DFT results

tetragonal strontium molybdate(VI) by HSE → computed smallest direct gap 5.23 eV, computed Eg (with SOC) 5.23 eV